Ca2TiPbO6 (space group No. 225) by DFT (PBE) → heat of formation -2.26 eV per atom